First-principles data

formula	space group	functional	DOS within ~0.2 eV of E$_{F}$ [states/eV per atom]
orthorhombic HgNb$_{3}$Ta$_{2}$	Cmmm	optB88-vdW	0.975